## bare TiN(111), ending in Ti, surface Ti atom (bonded to 3 N, and to O and Ru of the adsorbate; 0.2 Å above the adsorbate-free surface's top heavy atom) beside reacted RuO4 (split into Ru (on Ti) and 4 × O (on Ti)), coverage 1.08 per nm²
PBEsol ΔSCF on r²SCAN+rVV10 geometries results
remark: its lab check passed, but had no case like this; its calibration, in a metal, may not carry over; other products may be lower
core-level Ti 2p3/2 binding energy (from the Fermi level, calibrated to one measured line): 454.63 eV

## amorphous HfO2 between TiN(001) electrodes, Ti atom (bonded to 5 N at 2.03 to 2.12 Å; 2.2 Å from the defect's centre; 2.1 Å into the electrode from the electrode's other outer plane) at an N vacancy (4.2 Å into the electrode from the electrode's outer plane) in a stack
r²SCAN ΔSCF results
remark: atoms' shifts narrowly missed their lab check; one small model of the interface; the stack has a lower, rebuilt form
core-level Ti 2p3/2 binding energy (from the Fermi level, calibrated to one measured line): 454.80 eV
core-level Ti 2p binding-energy shift (relative to the mean line inside the electrode without the defect): -0.38 eV

## clean Mo(110) surface, Ti atom (bonded to 4 F, and to Mo of the surface) of intact adsorbed TiF4, θ = 0.89 nm⁻²
PBEsol ΔSCF on r²SCAN+rVV10 geometries results
remark: its lab check passed, but had no case like this; its calibration, in a metal, may not carry over; less sure for a transition metal in a compound
core-level Ti 2p3/2 binding energy (from the Fermi level, calibrated to one measured line): 455.38 eV

## hydroxylated anatase TiO2(001), with 4.7 terminal OH per nm², surface Ti atom (bonded to 4 O, and to O of the adsorbate; 1.4 Å below the adsorbate-free surface's top heavy atom) beside adsorbed atomic O, coverage 0.78 per nm²
HSE06 ΔSCF on r²SCAN+rVV10 geometries results
remark: the real surface's full reconstruction is left out; its calibration, in a metal, may not carry over; a bond of the surface opens; less sure for a transition metal in a compound
core-level Ti 2p3/2 binding energy (from the vacuum level of the adsorbate-free surface, calibrated to one measured line): 463.32 eV

## amorphous HfO2 with 6.7 OH groups/nm², Ti atom (in C9H21O3Ti; bonded to 3 O, and to 2 O of the surface) of the adsorbed product of the step O-H* + Ti(OiPr)4 → O-Ti(OiPr)3* + iPrOH, θ = 0.84 nm⁻²
r²SCAN ΔSCF on r²SCAN+rVV10 geometries results
remark: its lab check passed, but had no case like this; one small patch, and a learned potential made the glass; its calibration, in a metal, may not carry over; the product may have lower forms; less sure for a transition metal in a compound
core-level Ti 2p3/2 binding energy (from the vacuum level of the adsorbate-free surface, calibrated to one measured line): 461.73 eV

## orthorhombic Hf0.5Zr0.5O2 between TiN(111) electrodes, Ti atom (bonded to 3 N at 2.04 to 2.10 Å and 2 O at 2.12 to 2.19 Å; 3.8 Å from the defect's centre; in the electrode's outer plane that the polarization points towards) at Cl on O's site (1.6 Å into the orthorhombic Hf0.5Zr0.5O2 from the electrode's outer plane that the polarization points towards) in a stack
r²SCAN ΔSCF results
remark: atoms' shifts narrowly missed their lab check; one small model of the interface; includes a wider rearrangement of the stack; atoms move off their sites; the stack's own moments are left out
core-level Ti 2p3/2 binding energy (from the Fermi level, calibrated to one measured line): 454.83 eV
core-level Ti 2p binding-energy shift (relative to the mean line inside the electrode without the defect): -0.29 eV

## clean Ti(0001) surface, surface Ti atom (bonded to H and 9 Ti; 0.1 Å below the adsorbate-free surface's top heavy atom; one of 3 alike) beside reacted SiMe2(NMe2)2 (split into C4H10NSi (on Ti), 2 × H (on Ti) and C2H6N (on Ti)), θ = 0.84 nm⁻²
r²SCAN ΔSCF on r²SCAN+rVV10 geometries results
remark: its lab check passed, but had no case like this; other products may be lower
core-level Ti 2p3/2 binding energy (from the Fermi level, calibrated to one measured line): 453.64 eV
core-level Ti 2p3/2 binding-energy shift (relative to the substrate's own line): -0.09 eV
initial-state part of the Ti 2p3/2 shift (relative to the substrate's own line): 0.01 eV
final-state (screening) part of the Ti 2p3/2 shift (relative to the substrate's own line): -0.10 eV

## amorphous HfO2 sandwiched between Ti3AlC(001) electrodes, Ti atom (bonded to 1 O at 2.08 Å, 1 C at 2.10 Å and 4 Al at 2.73 to 3.08 Å; bonded to the added O; 1.8 Å into the electrode from the electrode's outer plane) at O on C's site (2.0 Å into the electrode from the electrode's outer plane) in a stack
PBEsol ΔSCF on r²SCAN geometries results
remark: atoms' shifts narrowly missed their lab check; one small model of the interface; the stack's own moments are left out
core-level Ti 2p3/2 binding energy (from the Fermi level, calibrated to one measured line): 454.74 eV
core-level Ti 2p binding-energy shift (relative to the mean line inside the electrode without the defect): 0.12 eV
initial-state part of the Ti 2p shift (relative to the mean line inside the electrode without the defect): 0.18 eV
final-state (screening) part of the Ti 2p shift (relative to the mean line inside the electrode without the defect): -0.06 eV

## TiN(001)/a-Ta2O5/TiN(001) MIM structure with 5.2 added oxygen atoms per nm², Ti atom (bonded to 1 O at 1.81 Å and 5 N at 2.04 to 2.23 Å; bonded to the added O; in the electrode's outer plane) at interstitial O (1.8 Å into the amorphous Ta2O5 from the electrode's outer plane) in a stack
LAK ΔSCF on r²SCAN geometries results
remark: atoms' shifts narrowly missed their lab check; one small model of the interface; includes a wider rearrangement of the stack; atoms move off their sites
core-level Ti 2p3/2 binding energy (from the Fermi level, calibrated to one measured line): 455.87 eV
core-level Ti 2p binding-energy shift (relative to the mean line inside the electrode without the defect): 0.96 eV